Computed values

| formula | symmetry | case | theory | remark | result |
|---|---|---|---|---|---|
| Si0.5Ge0.5(100), with OH on each dimer's Si and H on its Ge, on alternate sides of the row | - | etch step (*Ge)(*GeH)(*Si)Si(OH) + HF(g) → (*Ge)(*GeH)(*Si)SiF + H2O(g) (HF replacing OH), at the Si that starts bonded to O at 1.66, Si at 2.36, Ge at 2.40 and Ge at 2.47 Å, whose 1.66 Å bond breaks, 1.22 nm² cell | r²SCAN+rVV10 | one random arrangement of the alloy | change in the slab's outward dipole per simulation cell on going from the unreacted surface to the saddle point 0.17 e Å; Hirshfeld charge on the reacting Si atom at the transition state 0.18 e; Hirshfeld charge on the reacting O atom at the transition state -0.17 e; Hirshfeld charge on the reacting F atom at the transition state -0.23 e; Hirshfeld charge on the reacting H atom at the transition state 0.13 e; change in outward dipole moment per cell after the reaction step and removal of any gaseous product, relative to the surface before the step -0.13 e Å |
| silicon nitride wet-etch step in which water, aided by H3PO4, cleaves the Si-N bond of the model cluster Si(NH2)(OH)2-NH2 in aqueous solution | - | extra explicit waters: 3, etchant: 1 M, mechanism: associative | PBE0-D3(BJ)/SMD//B3LYP-D4 | this method missed its lab check; ωB97M-V's Si-N barriers are far below those from measured etch rates | free energy of activation ΔG_act (25 °C, max. rise from reactants or any prior minimum) 28.6 kJ mol⁻¹; log10 of the per-bond transition state theory rate in s⁻¹ at 25 °C in 1 M etchant 7.8 |
| Ga2Ir | No. 63 | r²SCAN geometry, a < c < b setting | r²SCAN + SOC + Boltzmann transport with a constant mean free path | the same calculation in r2SCAN missed its lab check; the mean Hall coefficient's sign depends on the scattering that is assumed; so anisotropic that a polycrystal's value can lie far from the mean | weak-field ordinary Hall coefficient at 295 K with the magnetic field along the a axis -5.17 ×10⁻¹⁰ m³/C; normal Hall coefficient at 295 K (low field along b, negative for n-type conduction) 3.09 ×10⁻¹⁰ m³/C; ordinary part of the weak-field Hall coefficient at 295 K for H//c (RH < 0 if electron-like) 2.87 ×10⁻¹⁰ m³/C; ordinary Hall effect (OHE) coefficient averaged over orientations at 295 K (weak field, negative for electrons) 0.263 ×10⁻¹⁰ m³/C |
| gaseous AsCl2 | - | - | PBE0-D3(BJ) | - | As-Cl bond length (central atom to ligand) 2.158 Å; IAO atomic charge at the As center 0.51 e; atoms-in-molecules (AIM) charge of the central As atom 0.94 e |
| an isolated pair of neutral O and Kr atoms | - | lowest electronic state found | scalar-relativistic r²SCAN | - | E_HOMO at R = 1.6 Å -6.31 eV; E_HOMO at R = 1.8 Å -6.47 eV; E_HOMO at R = 2 Å -6.87 eV; E_HOMO at R = 2.2 Å -7.10 eV; E_HOMO at R = 2.4 Å -7.34 eV; E_HOMO at R = 2.6 Å -7.54 eV |
| amorphous HfO2 with 6.7 OH/nm² | - | reaction Hf(NMe2)4 → HfC8H24N4(H)* (in which the surface's O-H bond parts, with what it took from the surface in brackets; Hf(NMe2)4 = tetrakis(dimethylamido)hafnium) at a full inhibitor layer of ethanethiol (bound by EtSH + OH* → C2H5S* + H2O; 3.3 per nm²), cell footprint 1.19 nm², gas pressure set to 10 Pa | transition-state theory on optB88-vdW//r²SCAN+rVV10 | not checked against measurements; an unconfirmed saddle; one patch of a glass that a learned potential made; the product can fall back, so it assumes a further step that takes 1 s; with estimated vibrations | log10 of the net rate per site in s⁻¹ at 150 °C, ignoring competing reactions -3.6; log10 of the net rate per site in s⁻¹ at 250 °C, ignoring competing reactions -6.9; log10 of the net rate per site in s⁻¹ at 350 °C, ignoring competing reactions -9.1 |
| the reactant complex of the gas-phase reaction Ru(chd)(CO)2 + C6H5OH → RuH(OC6H5)(chd)(CO)2 | - | singlet; second reactant: a molecular model of a phenolic hydroxyl; surface modeled: an oxidised carbon mask, or a resist; chd: 1,3-cyclohexadiene | PW6B95-D3(BJ)//ωB97X-D3(BJ) | not checked against measurements | relative enthalpy at 298 K (vs. separated reactants) -66.0 kJ mol⁻¹ |
| amorphous In-Ga-Zn-O (In:Ga:Zn = 3:1:2) | - | Zn atom (neighbours O at 1.88, 1.97, 1.98 and 2.05 Å; nearest metal Zn at 2.78 Å), non-defective cell, melt-quench realization 2 | HSE06 ΔSCF on r²SCAN geometries | not checked against measurements; a learned potential made the glass | Zn 2p XPS binding energy shift vs. the mean over Zn atoms in the defect-free film -0.07 eV |
| the gas-phase dissociation Fe(C4H6)(CO)2 → Fe(C4H6)(CO) + CO | - | ligand: butadiene | PBE0-D3(BJ)//ωB97X-D3(BJ) | not checked against measurements; a ground state's spin is unsure | BDE at 0 K 1.21 eV |
| FeSi-type RuSi | P213 | interstitial As, with the pure elements as reservoirs | rev-vdW-DF2 with HSE06 band edges | an unsure finite-size correction; not converged with the cell's size; a lower state may be missing; the guest may have taken a host atom's site; not checked against measurements | defect formation energy at mid-gap 6.45 eV; equilibrium charge state for a mid-gap Fermi level 1 e |
| melt-quenched amorphous InGaZnO4 (quench rate 3 K/ps) | - | Ga atom (bonded to 4 O; 3.78 Å from the defect) at an O vacancy holding two H (charge 0; as two H on metals; the missing O was bonded to 2 In and 1 Ga; nearest metals Ga at 1.9 Å, In at 2.0 Å, In at 2.5 Å, Zn at 3.1 Å and Ga at 3.4 Å) | DFT (r2SCAN) | not checked against measurements; a learned potential made the glass; with the core hole its sign may differ | initial-state gallium 1s core-electron binding energy minus its mean value in the film without defects -0.26 eV; ΔEB(Ga 1s, initial state) with respect to the same site in the defect-free cell -0.02 eV |
| Si(100)-(2×1), with one H on each dimer atom | - | band of the Si-H stretch of SiH bonded to three Si (2 modes per cell) at the reacting site before the step Si-H* + HfI4 → Si-HfI3* + HI, 1.2 nm² cell | DFT (PBEsol) | not checked against measurements; rough, from few k-points | integrated IR absorption intensity per cell, summed over both in-plane polarisations 38 km/mol |
| gaseous Mg(thd)2⁻ | - | doublet, anion of: bis(2,2,6,6-tetramethyl-3,5-heptanedionato)magnesium | ωB97X-D3(BJ) | - | shortest central atom–ligand distance d(Mg–O) 1.900 Å; longest Mg–O distance from the central atom to a ligand 2.001 Å; smallest angle between two Mg–O bonds at the same Mg atom 88 degrees; largest angle subtended at Mg by two O atoms 117 degrees |
| aqueous-phase [SbCl2(OH)2]− | - | seesaw, S = 0 | ωB97M-V/SMD//B3LYP-D4 with no outer waters | - | energy of the highest occupied molecular orbital -8.927 eV; LUMO energy level (E_LUMO, potentially a diffuse state) 0.851 eV; continuum solvation free energy ΔG_solv -230.0 kJ mol⁻¹; dipole moment about the center of mass 4.57 D |
| MoOI adsorbed on Mo(110) precovered with 10.7 O per nm² | - | 1.12 nm² cell | rev-vdW-DF2 | the layer rearranges into a higher form than its reference, and a lower one may exist; the layer has a lower arrangement that the search missed | net adsorbate charge (Bader partitioning of the electron density) -0.78 e; adsorption-induced work function change -0.46 eV; highest harmonic vibrational frequency of the adsorbate 534 cm-1 |
| isolated neutral Ir–Pb atom pair | - | lowest-lying state found, unrestricted orbitals | scalar-relativistic LDA | unlike r2SCAN's | 2M_S at R = 0.45 Å 3 |
| substitutional aluminum on the hafnium site in a monoclinic HfO2(010) capacitor with two W(110) electrodes and 5.6 extra oxygen atoms per square nanometer | - | in m-HfO2, 10.6 Å from the outermost atomic plane of the electrode at interface 2, coordinated by 7 O, 9.4×10¹³ cm⁻² | hybrid DFT (HSE06) | one site in one model; includes a wider rearrangement of the stack; a hybrid's energy for a metal is a doubtful reference; not checked against measurements | E_form at the electrode's EF, chemical potentials from fcc Al and hcp Hf 2.51 eV |
| H_i in a-Ga-Zn-O (Ga:Zn = 5:1) | - | q = -1, H attached to an O that binds Ga at 2.01 Å and 2.01 Å, with the second-nearest O 2.35 Å from H | DFT (r2SCAN) | a learned potential made the glass; this method's wavenumbers just missed their lab check | ω(O-H), harmonic stretch 3672 cm-1; interatomic distance of the O–H bond 0.970 Å; QTAIM charge of H 0.58 e |
| gas-phase reaction HfCp2Cl2 + C6H5OH → Hf(OC6H5)Cp2Cl + HCl | - | second reactant: a molecular model of a phenolic hydroxyl; surface modeled: an oxidised carbon mask, or a resist | r²SCAN-D4//ωB97X-D3(BJ) | not checked against measurements | H(products) − H(reactants) at 298 K 18.3 kJ mol⁻¹ |
| Sc at the Σ11 (113)[1-10] symmetric tilt grain boundary in fcc Rh | - | substituting for Rh, 8.35 solute atoms per nm² | LAK + Landauer transport | the same calculation in r2SCAN missed its lab check on pure metals' clean boundaries; may not be converged | ΔRA relative to the clean boundary 0.772 fΩ m²; RA 0.958 fΩ m²; ⟨R⟩, average electron reflection probability 69.5 %; Landauer conductance per unit area 0.7252 ×10¹⁵ S/m² |
| h-boron nitride | - | vacant N site (Va_{N}), at the measured lattice, charge 0, spin 1/2, about Cs symmetry, nucleus: N with 3 B at 1.43 to 1.46 Å, 3.78 Å from the atom with the most spin, mean of 2 alike | hybrid DFT (HSE06) | - | PAW-sphere p spin population of the atom 0.004 electrons |
| titanium disilicide | No. 70 | (101) facet, axes: 4.8 × 8.3 × 8.5 Å | optB88-vdW//rev-vdW-DF2 | not checked against measurements; in this method the crystal is unstable against its neighbouring phases | specific surface energy 1.90 J m⁻² |
| gas-phase reaction Sn(OEt)2 → Sn(OEt) + OEt | - | - | PBE0-D3(BJ) | not checked against measurements | bond-breaking enthalpy at 298 K 324.1 kJ mol⁻¹; reaction entropy at 298 K and 1 bar 188 J/(mol K) |
| hydrogen abstraction from Ta(CH3CH(CH2)CH3)Br4* by the Al-terminated Al3Ta(110) surface to form Ta(CH3C(CH2)CH3)Br4* and H* | - | - | RPBE//rev-vdW-DF2 | this method puts whole depositions too far uphill | surface reaction energy ΔE, each adsorbate in its own cell 0.96 eV |